Computed values

GaGe<sub>2</sub>InTe<sub>5</sub> (P3m1), (0001) biaxial strain, ε<sub>∥</sub> = +2.25%, ε<sub>⊥</sub> = 0 | rev-vdW-DF2 | mean NN distance 2.919 angstrom | shortest Ga–neighbor distance in the first coordination shell 2.796 angstrom | distance from gallium to the furthest atom in its first coordination sphere 2.796 angstrom
B1 CNb | PBEsol | elastic modulus C<sub>44</sub> 172.5 GPa | Poisson's ratio ν<sub>H</sub> in the Hill approximation 0.227 | longitudinal sound velocity v<sub>l</sub> (polycrystalline) 8.758 km s⁻¹ | v<sub>t</sub> (polycrystal) 5.204 km s⁻¹ | θ<sub>D</sub>^el 771.2 K [measured: C44 = 150 GPa (rock salt, single crystal), Poisson's ratio = 0.22 (cubic, 293 K), Debye temperature = 761 K (calorimetric, per gram-atom basis, average or preferred value, low-temperature heat capacity)]
NaLiTaVO6 (R3), +2.4% biaxial strain in the (11-20) plane | PBE (remark: doubtful) | m<sub>e</sub>* 1.89 mₑ
O<sub>2</sub>Si (C2) | BLYP+D4 | calculated E<sub>g</sub> 5.75 eV [measured: O2Si (phase not stated): band gap = 9.0 eV (indirect)]
CuCrS2 (R3m), +2% biaxial strain in the (0001) plane | PET-OMat-S (machine-learned potential) | E(ε) − E(0) 6.109 meV per atom | average of the two in-plane principal stresses (tension taken as positive) 2.917 GPa
NbO<sub>10</sub>Ta<sub>2</sub>V (Amm2), at 5 GPa | MACE-MPA-0 (machine-learned potential) | cell volume per atom 15.9 Å³ per atom
wurtzite GaP (P6<sub>3</sub>mc), biaxially strained by -1% in the (0001) plane | PBE+D4 | m<sub>e</sub>* 0.33 mₑ [measured: unstrained GaP (F-43m): electron mass = 0.35 m_e (298 K)]
SeTeTi, sheet | PBE | IP 5.31 eV
HfTiNb2N4 (Pmm2) | AM05 (remark: doubtful: it includes the strain energy of another functional's geometry) | formation energy from the elements -1.70 eV/atom
CsTlCoO2 (Cccm) | PBE+U | largest single-site spin moment (m<sub>max</sub>) 2.600 μB
CaSe<sub>4</sub>Sn<sub>2</sub>Zn (P4mm), at 2 GPa | rev-vdW-DF2 | a 5.069 angstrom | cell length c 7.641 angstrom | density 5.571 g/cm3 | mean NN distance 2.731 angstrom | shortest Ca–neighbor distance in the first coordination shell 2.963 angstrom | distance from calcium to the furthest atom in its first coordination sphere 2.963 angstrom
AsSb3 (Cm), -0.5% biaxial strain in the (100) plane | LDA | avg. Fermi velocity v<sub>F</sub> 5.017 10⁵ m/s | E(ε) − E(0) 1.053 meV per atom | average of the two in-plane principal stresses (tension taken as positive) -0.608 GPa
ordered Nb<sub>0.5</sub>Ta<sub>0.5</sub>Si (Pmm2) | AM05 | calculated E<sub>g</sub> 0.00 eV
Li4CuAsF3 (P6/mmm), +2.25% uniaxial strain along [0001] | PET-OMat-S (machine-learned potential) | cell volume per atom 13.4 Å³ per atom
NbS<sub>2</sub>Te<sub>2</sub>W (P3m1), +1.6% axial strain in the [1-100] direction | PBE+D3(BJ) | average Poisson strain -0.302 %
phenacite-type Ge<sub>3</sub>N<sub>4</sub> | PBEsol | a 8.051 angstrom | cell length c 3.082 angstrom | density 5.258 g/cm3 | mean NN distance 1.836 angstrom | shortest interatomic distance involving Ge 1.834 angstrom [measured: a = 8.038, c = 3.074 Å (β); Ge3N4 (phase not stated): density = 5.25 g/cm³ (300 K)]
RhTe (Fm-3m) | r²SCAN | electronic DOS in a window of about ±0.2 eV centered on the Fermi energy 0.822 states/eV per atom | energy relative to the P63/mmc phase 231.8 meV per atom
H<sub>2</sub>O<sub>6</sub>TeTi (R-3) | mBJ (remark: doubtful) | directionally averaged hole effective mass (harmonic mean) 1.274 mₑ
Ba2LaTaO6 (Pmm2), at 8 GPa | PET-OMat-S (machine-learned potential) | cell volume per atom 16.5 Å³ per atom
ordered GaP<sub>0.25</sub>As<sub>0.75</sub> (Pmm2) | PBEsol | cell volume per atom 22.0 Å³ per atom
ordered In<sub>0.25</sub>Ga<sub>0.25</sub>Al<sub>0.5</sub>P (P-42m), -3.6% axial strain along [001] at fixed cross-section | HSE06@PBE | calculated E<sub>g</sub> (direct) 2.297 eV
AlAs<sub>3</sub>In<sub>2</sub> (P3m1) | r2SCAN+rVV10 | calculated E<sub>g</sub> (direct) 0.716 eV
Fe<sub>5</sub>Ni<sub>3</sub> (C222), biaxially strained by +2% in the (001) plane | PBEsol | distance from nickel to the furthest atom in its first coordination sphere 2.538 angstrom | strain component in the direction normal to (001) -1.357 %
Co<sub>3</sub>Fe<sub>2</sub>Mn (Cmmm) | PET-OMat-S (machine-learned potential) | formation energy from the elements -0.06 eV/atom
CNaPt<sub>3</sub> (P6/mmm), in the NaPt<sub>3</sub>B lattice | WC | electronic DOS in a window of about ±0.2 eV centered on the Fermi energy 0.207 states/eV per atom
Se<sub>8</sub>TaW<sub>3</sub> (Pmm2), (010) biaxial strain, ε<sub>∥</sub> = +3%, ε<sub>⊥</sub> = 0 | PBEsol | calculated E<sub>g</sub> 0.00 eV
ordered PdNiGe<sub>0.5</sub>Si<sub>1.5</sub> (Pm) | MACE-MPA-0 (machine-learned potential) | formation energy from the elements -0.48 eV/atom
Ag<sub>3</sub>CrO<sub>6</sub>V<sub>2</sub> (C2/m) | r²SCAN | net magnetization 0.00 μB per atom
BN (P63/mmc), +2% biaxial strain in the (0001) plane | rVV10 | lowest ω<sub>opt</sub>(Γ) (< 0 if imaginary) 35.09 cm-1
perovskite-type NbO<sub>3</sub>Rb (Amm2) | PBEsol | formation energy from the elements -2.58 eV/atom
C<sub>5</sub>HfSi<sub>4</sub> (I-4) | PBEsol | calculated E<sub>g</sub> 1.73 eV
tetragonal OSn, biaxially strained by -0.75% in the (001) plane | PBE+D3(BJ) | a 3.808 angstrom | cell length c 4.782 angstrom | density 6.451 g/cm3 | mean NN distance 2.234 angstrom | shortest O–neighbor distance in the first coordination shell 2.234 angstrom | distance from oxygen to the furthest atom in its first coordination sphere 2.234 angstrom [measured: unstrained OSn (P4/nmm): density = 6.4465 g/cm³ (273 K, specific gravity, calcined at 300 C); unstrained OSn (romarchite, P4/nmm): a = 3.79, c = 4.83 Å]